Relaxed structures from a DFT study of interstitial O near the interface of SiO2 on Si0.75Ge0.25(110) strained to Si

They can include metastable forms and reference structures, such as a clean host or a free molecule. Learned potentials proposed many of the starting structures, and made any amorphous part.

A periodic cell (Ge24H6O74Si128, charge -2), relaxed in r2SCAN:
232
Lattice="10.8886 0 0 0 11.5491 0 -0.1192 0.8476 31.2664" pbc="T T T"
Si 1.48 0.301 0.627
Si 7.916 2.139 0.645
Si 1.492 4.078 0.559
Si 7.955 6.053 0.643
Si 2.849 6.013 0.693
Si 1.453 7.879 0.662
Si 2.717 9.859 0.706
Si 6.619 0.191 0.846
Si 2.88 2.182 0.781
Si 6.666 4.112 0.845
Si 8.064 9.91 0.816
Si 6.702 8.013 0.853
Si 9.485 2.172 2.445
Si -0.004 0.276 2.504
Si 0.007 4.087 2.451
Si 9.488 5.994 2.464
Ge 0.006 7.921 2.576
Si 9.531 9.896 2.622
Si 4.018 6.02 2.719
Si 3.98 9.878 2.688
Si 5.342 0.219 2.778
Si 4.034 2.15 2.782
Ge 5.389 4.091 2.818
Ge 5.383 7.966 2.798
Si 1.232 0.24 4.529
Si 8.166 2.16 4.455
Si 1.284 4.135 4.476
Si 8.198 6.013 4.495
Si 6.791 0.262 4.6
Ge 2.606 2.168 4.64
Si 2.662 6.016 4.613
Si 1.296 7.91 4.612
Ge 2.637 9.872 4.63
Ge 8.183 9.874 4.608
Si 6.865 4.098 4.654
Si 6.828 7.915 4.664
Si -0.025 0.217 6.504
Si 5.48 0.234 6.546
Ge 9.484 2.154 6.473
Ge -0.002 4.135 6.49
Si 4.104 6.028 6.488
Si 9.502 6.064 6.452
Si 4.103 9.883 6.534
Ge 4.098 2.192 6.578
Si 5.491 4.127 6.554
Si -0.018 7.951 6.551
Si 5.452 7.954 6.561
Si 9.527 9.868 6.577
Si 1.377 4.094 8.443
Ge 8.139 6.045 8.413
Ge 1.372 0.266 8.458
Si 6.823 0.261 8.467
Si 2.736 2.211 8.525
Si 8.151 2.184 8.469
Si 6.794 4.088 8.481
Ge 2.746 6.039 8.458
Si 1.367 7.988 8.459
Si 6.777 8.005 8.499
Si 2.759 9.864 8.464
Si 8.174 9.888 8.5
Si 0.019 0.283 10.439
Si 4.046 2.2 10.448
Si 9.557 2.207 10.359
Si 0.062 4.08 10.375
Ge 9.619 6.05 10.355
Si 4.109 6.087 10.419
Si 0.066 8.018 10.43
Si 5.464 7.979 10.449
Si 4.081 9.867 10.412
Si 9.577 9.909 10.396
Ge 5.451 11.821 10.421
Ge 5.447 4.121 10.452
Si 6.886 0.338 12.319
Si 8.216 2.236 12.283
Si 1.355 4.117 12.341
Ge 8.226 6.032 12.34
Si 6.853 7.96 12.343
Si 2.718 2.2 12.383
Si 6.819 4.112 12.402
Ge 2.715 6.077 12.353
Si 1.349 8.039 12.406
Si 2.763 9.909 12.351
Ge 8.215 9.908 12.359
Si 1.395 11.816 12.352
Si 4.318 9.938 14.112
Si 5.557 11.908 14.223
Si 4.096 2.184 14.298
Ge 9.563 2.241 14.254
Si 5.456 4.094 14.335
Si 0.055 4.177 14.302
Ge 4.147 6.105 14.327
Si 9.576 6.082 14.293
Si 5.575 8 14.288
Ge 0.052 11.791 14.346
Si 0.002 8.01 14.353
Si 9.513 9.889 14.367
O 3.649 9.927 15.606
Si 1.495 4.134 16.159
Ge 8.113 6.078 16.189
Si 6.765 11.838 16.237
Si 2.799 2.179 16.262
Ge 8.234 2.195 16.282
Si 6.78 4.107 16.264
Si 2.758 6.085 16.272
Si 8.109 9.932 16.264
Ge 1.246 7.963 16.425
Si 6.713 8.049 16.374
Si 1.271 11.935 16.401
Si 2.486 9.966 16.739
Si 0.204 4.209 18.074
Si 9.512 5.941 18.069
Si 4.129 2.207 18.206
Si 9.668 2.348 18.217
Si 5.457 4.135 18.22
Si 4.052 6.021 18.206
Si 9.411 9.983 18.198
Si 5.436 11.806 18.196
Si 10.625 7.966 18.297
Si -0.058 11.847 18.34
Si 5.29 7.987 18.37
Si 3.956 10.014 18.572
H 3.217 2.204 19.393
O 8.614 2.78 19.416
O 8.58 5.519 19.375
O 1.057 4.355 19.505
O 6.444 11.755 19.516
O 6.36 4.128 19.619
O 3.139 5.991 19.587
O 8.504 10.086 19.587
O 0.931 11.573 19.643
O 6.12 7.697 19.803
Si 7.938 4.151 19.95
O 3.256 10.358 20.045
Si 1.932 5.351 20.435
Si 7.407 10.876 20.459
Si 0.29 7.93 20.556
Si 1.791 10.672 20.677
O 1.043 6.561 21.038
O 1.101 9.256 21.031
H 9.879 7.965 21.257
Si 6.106 8.215 21.324
O 6.615 9.752 21.325
O 8.236 4.156 21.52
O 8.074 11.906 21.517
O 2.51 4.507 21.682
O 4.627 8.218 22.009
O 1.851 11.486 22.063
O 6.99 7.245 22.305
O 3.115 2.099 22.633
O 4.963 3.99 22.595
Si 3.366 3.696 22.749
Si 7.714 0.846 23.011
O 6.628 2.033 23.035
Si 8.714 4.623 22.964
O 9.184 6.181 23.039
Si 2.082 1.01 23.233
O 9.958 3.741 23.471
Si 8.099 7.299 23.498
Si 6.091 3.43 23.626
Si 4.445 8.35 23.611
O 0.74 1.761 23.729
O 8.421 8.891 23.68
O 9.065 1.278 23.761
O 7.03 11.189 23.809
O 7.368 4.398 23.863
O 3.205 9.296 23.991
Si 10.206 2.319 24.206
O 4.119 6.875 24.223
O 2.94 4.078 24.277
O 5.816 8.946 24.255
Si 7.226 9.731 24.427
O 2.692 11.793 24.53
H 0.369 9.216 24.828
O 0.785 10.08 24.848
Si 2.384 10.27 24.997
O 5.339 3.278 25.064
O 7.811 6.873 25.058
Si 3.889 3.807 25.572
O 10.089 2.546 25.808
Si 3.604 6.704 25.754
O 1.999 6.963 25.843
O 7.582 9.931 25.991
O 10.28 7.159 26.117
O 9.05 4.894 26.346
O 3.997 5.241 26.326
Si 8.795 6.49 26.293
O 3.242 2.686 26.518
O 2.852 10.007 26.529
H 6.657 12.259 26.515
O 4.368 7.846 26.589
Si 0.796 7.028 26.924
Si 9.432 3.451 26.976
Si 6.756 10.891 27.022
O 5.294 10.272 27.207
Si 4.061 9.264 27.307
O 8.098 2.798 27.625
O 8.126 7.052 27.645
O 1.355 1.302 27.78
Si 2.633 2.271 27.946
O 0.868 5.738 27.864
O 1.002 8.293 27.89
O 10.449 3.59 28.229
O 7.469 10.872 28.469
O 9.854 12.02 28.55
O 2.157 3.62 28.708
O 9.677 9.421 28.706
O 3.728 1.47 28.829
Si 0.779 4.459 28.83
O 7.36 4.95 28.899
O 3.835 8.868 28.859
Si 7.422 3.352 28.996
Si 7.408 6.548 29.001
Si 0.53 12.116 28.961
O 5.898 2.841 29.062
O 5.899 7.138 29.071
Si 0.351 9.173 29.064
O 1.106 10.606 29.109
Si 8.93 10.803 29.11
Si 4.782 2.05 29.916
Si 4.749 7.97 29.865
O 8.281 2.905 30.302
O 8.302 6.968 30.292
O 0.662 1.322 30.383
O 0.546 4.876 30.367
O 0.474 8.5 30.519
O 3.767 6.955 30.653
O 8.868 10.886 30.711
O 5.512 0.889 30.765
H 3.53 10.726 30.821
O 3.968 3.033 30.9
O 5.506 8.983 30.861
H 5.584 5.005 30.982

A periodic cell (Ge24H6O74Si128, charge -2), relaxed in r2SCAN:
232
Lattice="10.8886 0 0 0 11.5491 0 -0.1192 0.8476 31.2664" pbc="T T T"
Si 1.502 4.099 0.542
Si 1.484 0.323 0.614
Si 7.92 2.159 0.645
Si 7.955 6.078 0.626
Si 1.452 7.901 0.638
Si 2.854 6.04 0.675
Si 2.716 9.882 0.704
Si 2.889 2.203 0.775
Si 6.669 4.134 0.834
Si 6.702 8.038 0.831
Si 8.069 9.938 0.796
Si 6.617 0.211 0.853
Si 0.005 4.117 2.447
Si -0.009 0.298 2.496
Si 9.481 2.198 2.459
Si 9.48 6.021 2.458
Ge 0.002 7.947 2.558
Si 9.523 9.921 2.616
Si 4.015 6.05 2.706
Si 3.973 9.902 2.695
Si 5.334 0.244 2.781
Si 4.031 2.179 2.788
Ge 5.388 4.122 2.806
Ge 5.387 7.995 2.784
Si 1.22 0.265 4.537
Si 8.145 2.188 4.468
Si 1.266 4.154 4.485
Si 8.186 6.038 4.491
Si 6.767 0.284 4.619
Ge 2.596 2.194 4.645
Si 2.65 6.042 4.595
Si 1.278 7.938 4.605
Ge 2.627 9.895 4.636
Ge 8.169 9.898 4.6
Si 6.839 4.124 4.655
Si 6.808 7.94 4.668
Si 10.834 0.237 6.507
Ge 9.445 2.162 6.485
Ge 10.851 4.143 6.493
Si 4.057 6.034 6.498
Si 9.475 6.079 6.468
Si 10.843 7.971 6.548
Si 5.436 0.25 6.561
Ge 4.054 2.201 6.595
Si 5.451 4.138 6.551
Si 5.415 7.961 6.567
Si 4.061 9.888 6.565
Si 9.491 9.883 6.58
Ge 8.105 6.05 8.43
Ge 1.324 0.254 8.472
Si 6.761 0.257 8.495
Si 2.679 2.211 8.538
Si 8.1 2.179 8.472
Si 1.311 4.098 8.483
Si 6.747 4.094 8.492
Ge 2.699 6.04 8.47
Si 1.312 7.984 8.48
Si 6.725 7.993 8.525
Si 2.719 9.861 8.506
Si 8.117 9.89 8.494
Si 9.466 2.168 10.396
Si -0.038 4.069 10.412
Ge 9.517 6.048 10.415
Si 4.041 6.075 10.434
Si -0.016 8.014 10.433
Si 9.476 9.89 10.413
Si 10.83 11.801 10.436
Si 3.988 2.192 10.473
Ge 5.393 4.116 10.46
Si 5.408 7.968 10.481
Si 4.015 9.848 10.478
Ge 5.38 11.804 10.456
Si 8.124 2.168 12.333
Si 1.305 4.101 12.344
Si 2.649 2.173 12.4
Si 6.762 4.059 12.41
Ge 8.104 6.029 12.401
Ge 2.655 6.07 12.361
Si 1.276 8.015 12.402
Si 6.712 7.972 12.449
Si 2.687 9.888 12.428
Ge 8.125 9.888 12.389
Si 1.319 11.791 12.357
Si 6.744 11.825 12.42
Si 4.039 2.152 14.303
Ge 9.468 2.213 14.303
Si 5.415 4.032 14.32
Si -0.012 4.125 14.284
Si 9.52 6.041 14.314
Si 10.812 7.983 14.343
Ge 4.046 6.016 14.38
Si 5.397 7.979 14.412
Si 4.024 9.88 14.402
Si 9.455 9.875 14.375
Ge -0.009 11.789 14.352
Si 5.396 11.803 14.36
Si 1.417 4.106 16.153
Ge 8.086 6.031 16.199
Si 8.031 9.929 16.248
Si 2.771 2.186 16.277
Ge 8.076 2.391 16.282
Si 2.653 6.049 16.323
Si 1.368 11.84 16.326
Si 6.775 11.894 16.275
Ge 1.222 7.958 16.369
Si 6.696 8.014 16.396
Si 2.68 9.885 16.384
Si 6.399 4.369 16.459
O 5.167 5.553 16.593
Si 9.662 2.281 18.12
Si 0.18 4.16 18.094
Si 4.179 5.895 18.122
Si 9.472 5.874 18.082
Si 9.383 9.965 18.146
Si -0.036 11.788 18.23
Si 5.415 11.761 18.197
Si 4.047 2.107 18.284
Si 10.59 7.95 18.274
Si 5.29 7.909 18.382
Si 3.997 9.921 18.381
Si 5.447 3.968 18.612
O 8.457 5.37 19.306
H 3.029 1.931 19.369
O 8.666 2.616 19.406
O 1.078 4.324 19.487
O 3.11 6.056 19.502
O 8.513 10.143 19.55
O 0.822 11.542 19.63
O 6.366 11.711 19.563
O 6.178 7.735 19.802
O 3.115 10.247 19.771
O 6.41 3.805 19.969
Si 8.017 3.97 20.002
Si 1.961 5.378 20.365
Si 0.28 7.919 20.527
Si 7.414 10.884 20.455
Si 1.761 10.631 20.575
O 1.011 6.541 21
O 1.067 9.249 21.063
H 9.855 7.952 21.209
Si 6.161 8.219 21.321
O 6.704 9.743 21.373
O 8.591 4.047 21.501
O 8.088 11.928 21.501
O 2.537 4.551 21.645
O 4.676 8.235 21.997
O 1.95 11.468 21.957
O 7.022 7.233 22.311
O 3.115 2.129 22.578
O 4.973 4.017 22.576
Si 3.375 3.726 22.706
Si 7.728 0.871 22.988
O 6.607 2.024 23.014
Si 8.844 4.616 22.958
O 9.245 6.192 23.035
Si 2.117 0.997 23.142
Si 8.137 7.283 23.492
Si 6.119 3.451 23.574
O 10.072 3.803 23.61
Si 4.493 8.355 23.593
O 9.064 1.359 23.733
O 0.746 1.689 23.677
O 7.425 4.394 23.744
O 8.463 8.875 23.698
O 7.103 11.2 23.819
O 3.25 9.297 23.967
H 0.44 9.635 24.105
Si 10.259 2.317 24.214
O 4.163 6.884 24.214
O 2.965 4.075 24.255
O 5.852 8.961 24.257
Si 7.269 9.734 24.42
O 2.726 11.784 24.448
O 0.84 9.929 24.927
O 5.396 3.331 25.038
O 7.822 6.836 25.044
Si 2.424 10.272 24.958
Si 3.932 3.825 25.536
Si 3.624 6.713 25.734
O 10.137 2.485 25.834
O 2.021 6.959 25.824
O 7.604 9.934 25.995
O 10.283 7.118 26.11
O 9.046 4.854 26.34
O 4.021 5.253 26.31
Si 8.806 6.455 26.275
O 3.304 2.7 26.504
O 2.885 10.061 26.503
H 6.651 12.264 26.485
O 4.37 7.862 26.582
Si 0.81 7.051 26.887
Si 9.466 3.424 26.968
Si 6.772 10.903 27.005
O 5.321 10.271 27.232
Si 4.069 9.285 27.287
O 8.135 2.782 27.646
O 8.135 7.03 27.629
O 1.39 1.328 27.768
Si 2.669 2.3 27.921
O 0.898 5.781 27.87
O 1.007 8.322 27.855
O 10.482 3.606 28.22
O 7.489 10.925 28.455
O 9.883 12.052 28.543
O 2.19 3.648 28.688
O 9.687 9.452 28.703
O 3.743 1.494 28.832
Si 0.81 4.487 28.805
O 3.832 8.882 28.843
O 7.377 4.951 28.925
Si 0.561 12.141 28.941
Si 7.454 3.353 29
Si 7.42 6.551 28.986
Si 0.366 9.197 29.03
O 5.929 2.844 29.082
O 5.911 7.146 29.07
O 1.127 10.629 29.098
Si 8.947 10.841 29.093
Si 4.755 7.988 29.841
Si 4.795 2.067 29.917
O 8.306 2.912 30.318
O 8.308 6.986 30.284
O 0.685 1.344 30.371
O 0.568 4.883 30.355
O 0.49 8.524 30.494
O 3.777 6.977 30.647
O 8.875 10.928 30.701
O 5.507 0.904 30.782
O 5.507 9.005 30.845
H 3.54 10.749 30.829
O 3.985 3.053 30.909
H 5.583 5.022 30.976

A periodic cell (Ge24H6O74Si128, charge -2), relaxed in r2SCAN:
232
Lattice="10.8886 0 0 0 11.5491 0 -0.1192 0.8476 31.2664" pbc="T T T"
Si 1.496 4.1 0.55
Si 1.475 0.316 0.612
Si 7.913 2.157 0.647
Si 7.952 6.067 0.637
Si 1.444 7.898 0.647
Si 2.851 6.037 0.68
Si 2.712 9.877 0.692
Si 2.88 2.198 0.772
Si 6.66 4.13 0.84
Si 6.702 8.032 0.838
Si 8.067 9.931 0.805
Si 6.619 0.206 0.858
Si 9.476 2.192 2.448
Si -0.005 4.11 2.437
Si 10.873 0.294 2.485
Si 9.477 6.017 2.46
Ge -0.002 7.943 2.56
Si 9.525 9.916 2.609
Si 4.01 6.05 2.707
Si 3.967 9.901 2.675
Si 5.324 0.242 2.774
Si 4.021 2.174 2.781
Ge 5.375 4.118 2.809
Ge 5.377 7.996 2.782
Si 1.209 0.267 4.516
Si 8.144 2.182 4.454
Si 1.26 4.156 4.473
Si 8.176 6.038 4.492
Si 6.765 0.283 4.603
Ge 2.584 2.192 4.634
Si 2.642 6.041 4.594
Si 1.269 7.93 4.601
Ge 2.614 9.893 4.614
Ge 8.162 9.894 4.59
Si 6.839 4.118 4.656
Si 6.8 7.937 4.662
Si 5.434 0.242 6.548
Si 10.826 0.234 6.49
Ge 9.445 2.166 6.472
Si 5.453 4.137 6.55
Ge 10.844 4.15 6.474
Si 4.062 6.032 6.477
Si 9.463 6.08 6.453
Si 10.834 7.966 6.53
Si 4.054 9.889 6.544
Ge 4.056 2.203 6.576
Si 5.408 7.96 6.553
Si 9.488 9.881 6.571
Si 1.309 4.099 8.446
Ge 2.69 6.043 8.437
Ge 8.093 6.056 8.412
Ge 1.316 0.26 8.452
Si 6.763 0.255 8.477
Si 2.675 2.213 8.516
Si 8.098 2.18 8.462
Si 6.751 4.096 8.485
Si 1.311 7.995 8.45
Si 6.721 8.009 8.507
Si 2.711 9.869 8.477
Si 8.124 9.894 8.486
Si 3.982 2.192 10.446
Si 9.466 2.175 10.379
Si -0.037 4.069 10.371
Si 4.053 6.085 10.393
Ge 9.53 6.06 10.387
Si 0.001 8.019 10.413
Si 3.997 9.854 10.436
Si 9.496 9.899 10.389
Ge 5.366 11.802 10.417
Si 10.843 11.816 10.422
Ge 5.388 4.113 10.456
Si 5.4 7.989 10.458
Si 8.084 2.165 12.291
Si 1.293 4.09 12.303
Ge 2.646 6.058 12.299
Si 1.334 11.798 12.34
Si 2.665 2.181 12.382
Si 6.755 4.085 12.421
Ge 8.098 6.05 12.362
Si 1.282 8.016 12.378
Si 6.717 7.989 12.409
Si 2.696 9.884 12.405
Ge 8.13 9.9 12.356
Si 6.728 11.823 12.371
Ge 9.462 2.166 14.219
Si 10.79 4.11 14.181
Ge 4.087 6.073 14.247
Si 4.059 2.171 14.294
Si 9.491 6.058 14.272
Si 10.807 7.99 14.299
Ge 0.016 11.762 14.341
Si 5.415 11.818 14.329
Si 5.421 4.077 14.361
Si 5.425 8.03 14.386
Si 4.029 9.911 14.387
Si 9.448 9.876 14.351
Si 1.344 4.037 15.984
Si 2.523 6.001 15.998
Si 2.769 2.183 16.242
Ge 8.087 6.046 16.203
Ge 8.224 2.199 16.301
Si 6.743 4.087 16.32
Ge 1.244 8.001 16.303
Si 8.074 9.91 16.261
Si 1.392 11.827 16.313
Si 6.758 11.831 16.267
Si 6.696 8.016 16.394
Si 2.729 9.899 16.378
O 3.294 5.69 17.398
Si 0.278 4.227 18.012
Si 9.806 2.312 18.15
Si 9.538 5.907 18.052
Si 4.095 2.193 18.211
Si 10.655 7.963 18.248
Si 9.417 9.976 18.162
Si 0.028 11.78 18.222
Si 5.436 11.801 18.201
Si 5.577 4.013 18.396
Si 5.366 7.992 18.41
Si 4.001 9.967 18.391
Si 4.307 5.943 18.618
O 8.613 5.408 19.342
H 3.187 2.146 19.399
O 1.251 4.449 19.355
O 8.876 2.659 19.471
O 8.546 10.172 19.567
O 0.875 11.56 19.628
O 6.402 11.747 19.553
O 6.554 3.805 19.72
O 6.259 7.798 19.824
O 3.163 10.269 19.808
Si 8.132 3.998 19.981
O 3.402 5.95 19.982
Si 1.995 5.336 20.489
Si 0.302 7.917 20.51
Si 7.442 10.923 20.464
Si 1.788 10.638 20.592
O 1.055 6.548 20.995
O 1.093 9.243 21.024
H 9.877 7.934 21.188
Si 6.182 8.271 21.354
O 6.715 9.796 21.385
O 8.492 4.082 21.532
O 8.097 11.976 21.508
O 2.339 4.4 21.76
O 4.685 8.27 22
O 1.95 11.462 21.974
O 7.024 7.266 22.332
O 4.905 4.018 22.578
O 3.144 2.065 22.676
Si 3.321 3.668 22.782
Si 7.708 0.899 22.999
O 6.593 2.061 22.998
Si 8.794 4.639 22.988
O 9.227 6.208 23.049
Si 2.081 0.963 23.189
Si 8.133 7.311 23.522
Si 6.077 3.472 23.576
O 10.022 3.807 23.607
Si 4.48 8.364 23.602
O 0.716 1.71 23.655
O 8.449 8.903 23.719
O 9.031 1.373 23.769
O 7.367 4.437 23.762
O 7.064 11.223 23.804
O 3.215 9.278 23.979
Si 10.236 2.328 24.226
O 4.162 6.883 24.21
O 2.928 4.061 24.314
O 5.836 8.981 24.258
Si 7.248 9.766 24.429
O 2.64 11.752 24.509
H 0.38 9.126 24.774
O 0.774 9.998 24.834
O 5.369 3.331 25.039
Si 2.367 10.227 24.981
O 7.83 6.856 25.069
Si 3.918 3.819 25.582
Si 3.636 6.719 25.741
O 10.145 2.502 25.842
O 2.031 6.989 25.835
O 7.582 9.974 25.997
O 10.304 7.13 26.1
O 9.066 4.865 26.342
O 4.017 5.259 26.326
Si 8.821 6.464 26.294
H 6.63 0.747 26.507
O 3.314 2.686 26.541
O 2.847 9.992 26.515
O 4.405 7.863 26.57
Si 0.821 7.025 26.911
Si 9.462 3.427 26.983
Si 6.745 10.931 27.019
O 5.287 10.302 27.212
Si 4.07 9.274 27.294
O 8.12 2.787 27.632
O 8.162 7.035 27.648
O 1.38 1.306 27.763
O 0.913 5.727 27.837
Si 2.661 2.268 27.948
O 0.986 8.288 27.886
O 10.468 3.593 28.239
O 7.466 10.923 28.462
O 9.867 12.04 28.533
O 2.179 3.617 28.709
O 9.666 9.445 28.695
O 3.734 1.459 28.848
Si 0.806 4.463 28.821
O 3.838 8.864 28.841
O 7.361 4.948 28.894
Si 0.544 12.126 28.941
Si 7.431 3.35 28.993
Si 7.42 6.545 28.995
Si 0.339 9.183 29.049
O 5.906 2.837 29.058
O 5.912 7.144 29.059
O 1.106 10.611 29.089
Si 8.929 10.834 29.097
Si 4.759 7.976 29.849
Si 4.791 2.054 29.922
O 8.283 2.912 30.307
O 8.306 6.969 30.289
O 0.676 1.336 30.361
O 0.567 4.9 30.352
O 0.462 8.517 30.508
O 3.775 6.968 30.645
O 8.864 10.919 30.699
O 5.52 0.898 30.775
O 5.514 8.998 30.84
H 3.52 10.74 30.803
O 3.979 3.045 30.903
H 5.583 5.021 30.973

A periodic cell (Ge24H6O74Si128, charge +1, net moment 1 μB), relaxed in r2SCAN:
232
Lattice="10.8886 0 0 0 11.5491 0 -0.1192 0.8476 31.2664" pbc="T T T"
Si 1.507 4.103 0.528
Si 1.486 0.325 0.591
Si 7.922 2.159 0.628
Si 7.957 6.077 0.623
Si 1.452 7.902 0.629
Si 2.861 6.041 0.658
Si 2.717 9.881 0.68
Si 6.625 0.213 0.85
Si 2.893 2.203 0.755
Si 6.67 4.135 0.826
Si 6.707 8.042 0.822
Si 8.077 9.94 0.785
Si 9.485 2.202 2.44
Si 0.01 4.117 2.431
Si -0.003 0.299 2.481
Si 9.484 6.025 2.452
Ge 0.008 7.946 2.551
Si 9.532 9.923 2.603
Si 4.019 6.056 2.692
Si 3.97 9.906 2.673
Si 5.331 0.244 2.771
Si 4.028 2.183 2.775
Ge 5.388 4.12 2.796
Ge 5.389 7.997 2.774
Si 8.144 2.187 4.442
Si 1.22 0.271 4.519
Si 1.268 4.161 4.46
Si 8.184 6.038 4.472
Si 6.766 0.288 4.601
Ge 2.597 2.193 4.631
Si 6.837 4.129 4.647
Si 2.655 6.043 4.575
Si 1.28 7.943 4.59
Ge 2.629 9.894 4.617
Ge 8.172 9.9 4.579
Si 6.807 7.949 4.655
Si 9.471 6.086 6.444
Si 5.438 0.249 6.542
Si 10.833 0.235 6.487
Ge 9.441 2.168 6.457
Si 5.452 4.136 6.544
Ge 10.847 4.14 6.46
Si 4.061 6.042 6.474
Si 10.84 7.97 6.527
Si 4.057 9.897 6.546
Ge 4.054 2.206 6.575
Si 5.417 7.965 6.552
Si 9.488 9.889 6.56
Si 8.104 2.177 8.448
Si 1.305 4.106 8.442
Ge 2.694 6.04 8.431
Ge 8.104 6.051 8.405
Ge 1.315 0.269 8.452
Si 6.76 0.262 8.473
Si 2.679 2.213 8.512
Si 6.749 4.099 8.487
Si 1.306 7.992 8.455
Si 6.724 8.005 8.509
Si 2.708 9.863 8.48
Si 8.125 9.89 8.479
Si 9.456 2.18 10.375
Si -0.039 4.071 10.368
Si 4.047 6.08 10.379
Ge 9.515 6.058 10.382
Si -0.008 8.01 10.413
Si 9.485 9.9 10.397
Ge 5.366 11.798 10.421
Si 10.834 11.811 10.425
Si 3.98 2.2 10.45
Ge 5.394 4.112 10.461
Si 5.402 7.977 10.462
Si 3.994 9.856 10.451
Si 8.078 2.165 12.292
Si 1.284 4.091 12.304
Ge 2.647 6.052 12.286
Si 1.32 11.803 12.35
Si 2.661 2.18 12.387
Si 6.746 4.091 12.433
Ge 8.099 6.044 12.361
Si 1.28 8.018 12.387
Si 6.717 7.992 12.42
Si 2.688 9.89 12.416
Ge 8.129 9.898 12.363
Si 6.722 11.822 12.377
Ge 9.44 2.171 14.224
Si 10.783 4.102 14.191
Ge 4.072 6.074 14.245
Si 4.045 2.174 14.297
Si 9.481 6.059 14.286
Si 10.809 7.981 14.317
Ge 0.001 11.769 14.344
Si 5.409 11.823 14.329
Si 5.409 4.073 14.38
Si 5.417 8.022 14.391
Si 4.026 9.912 14.386
Si 9.445 9.872 14.354
Si 1.333 4.033 15.999
Si 2.518 5.994 16.004
Si 2.766 2.182 16.248
Ge 8.069 6.04 16.203
Ge 8.215 2.204 16.306
Ge 1.237 7.99 16.327
Si 8.064 9.907 16.259
Si 1.382 11.829 16.311
Si 6.753 11.838 16.266
Si 6.72 4.088 16.352
Si 6.683 8.012 16.395
Si 2.717 9.891 16.376
O 3.355 5.664 17.353
Si 0.263 4.233 18.029
Si 9.515 5.911 18.058
Si 4.084 2.196 18.227
Si 9.794 2.311 18.166
Si 9.402 9.977 18.172
Si 0.016 11.776 18.232
Si 5.434 11.812 18.214
Si 10.636 7.965 18.261
Si 5.56 4.019 18.448
Si 5.363 7.99 18.435
Si 4.007 9.97 18.397
Si 4.29 5.951 18.632
O 8.567 5.403 19.313
H 3.146 2.126 19.388
O 1.24 4.451 19.355
O 8.845 2.658 19.459
O 6.416 11.766 19.538
O 8.528 10.174 19.558
O 0.88 11.553 19.613
O 6.541 3.794 19.753
O 6.267 7.808 19.823
O 3.149 10.265 19.783
O 3.338 6.003 19.949
Si 8.121 4 20.003
Si 1.97 5.343 20.506
Si 0.285 7.922 20.537
Si 7.439 10.937 20.477
Si 1.788 10.641 20.6
O 1.003 6.536 21.004
O 1.096 9.241 21.015
H 9.843 7.964 21.172
Si 6.186 8.278 21.366
O 6.695 9.812 21.372
O 8.545 4.104 21.525
O 8.105 11.988 21.502
O 2.357 4.41 21.753
O 4.685 8.264 21.994
O 1.961 11.474 21.962
O 7.045 7.279 22.323
O 4.916 4.03 22.571
O 3.154 2.073 22.654
Si 3.336 3.673 22.785
Si 7.72 0.914 23.002
O 6.611 2.081 22.981
Si 8.817 4.658 22.997
O 9.244 6.229 23.048
Si 2.096 0.975 23.186
Si 8.145 7.327 23.527
O 0.731 1.721 23.644
Si 6.09 3.487 23.57
O 10.04 3.823 23.614
Si 4.48 8.37 23.603
O 7.379 4.456 23.743
O 8.452 8.92 23.719
O 9.048 1.385 23.759
O 7.071 11.237 23.797
O 3.213 9.282 23.969
Si 10.254 2.337 24.223
O 4.172 6.889 24.212
O 5.84 8.994 24.244
O 2.94 4.058 24.316
Si 7.249 9.782 24.43
O 2.657 11.758 24.499
H 0.368 9.156 24.794
O 0.775 10.024 24.822
O 5.386 3.341 25.034
Si 2.37 10.236 24.974
O 7.842 6.867 25.07
Si 3.936 3.828 25.582
Si 3.653 6.726 25.745
O 10.162 2.503 25.84
O 2.048 6.998 25.844
O 7.573 9.989 26
O 10.319 7.136 26.104
O 9.077 4.87 26.339
O 4.033 5.266 26.328
Si 8.837 6.47 26.289
H 6.627 0.767 26.516
O 2.846 9.996 26.509
O 3.335 2.698 26.552
O 4.422 7.873 26.575
Si 0.835 7.033 26.911
Si 9.476 3.433 26.972
Si 6.739 10.949 27.021
O 5.282 10.321 27.23
Si 4.072 9.284 27.287
O 8.133 2.796 27.629
O 8.18 7.036 27.65
O 1.393 1.311 27.769
Si 2.671 2.278 27.948
O 0.927 5.74 27.851
O 0.994 8.294 27.895
O 10.475 3.597 28.238
O 7.464 10.937 28.469
O 9.872 12.05 28.529
O 2.185 3.616 28.732
O 9.665 9.451 28.703
Si 0.812 4.467 28.813
O 3.838 8.87 28.841
O 3.736 1.467 28.865
O 7.375 4.953 28.931
Si 0.547 12.132 28.933
Si 7.452 3.354 28.986
Si 7.439 6.552 28.99
Si 0.339 9.191 29.045
O 5.93 2.835 29.075
O 5.935 7.156 29.075
O 1.107 10.619 29.114
Si 8.931 10.846 29.083
Si 4.766 7.986 29.834
Si 4.805 2.057 29.918
O 8.305 2.912 30.309
O 8.324 6.981 30.295
O 0.667 1.341 30.367
O 0.563 4.896 30.356
O 0.454 8.525 30.516
O 3.793 6.971 30.646
O 8.877 10.939 30.696
O 5.518 0.896 30.787
H 3.554 10.747 30.817
O 4.012 3.051 30.923
O 5.503 9.006 30.852
H 5.575 5.027 30.978
